| formula | space group | case | method | specific surface energy [J/m^2] |
|---|---|---|---|---|
| TaSnS2(11-20) slab | P6_3/mmc | 8.2 Å thick film | MACE-MPA-0 (machine-learned potential) | 1.00 |